Calculated properties

Task: estimate the r2SCAN ΔSCF on r2SCAN+rVV10 geometries result for a C atom (bonded to 3 H and N; one of 6 alike) of intact adsorbed Al(NMe2)3 on hydroxylated α-cristobalite SiO₂(101) (single silanols, 4.9 OH/nm²) (coverage 0.61 per nm²) (remark: not checked against measurements; at best metastable, as a reacted form is lower).
Answer: core-level C 1s binding-energy shift (relative to C bonded to 3 H and N in gaseous Al(NMe2)3) -0.20 eV, initial-state part of the C 1s shift (relative to C bonded to 3 H and N in gaseous Al(NMe2)3) 0.46 eV and final-state (screening) part of the C 1s shift (relative to C bonded to 3 H and N in gaseous Al(NMe2)3) -0.66 eV

Task: estimate the hybrid DFT (HSE06) result for V_OH defect (one H inside an O vacancy) in amorphous InGaZnO₄ (mean over 3 sites with 1 In + 2 Ga + 1 Zn around the site, Fermi level at the conduction band minimum, against ½O2 and ½H2) (remark: a learned potential made the glass; not checked against measurements; some of its traps are shallow in r2SCAN, and may ionise in a larger cell).
Answer: formation energy (charge -1) 5.16 eV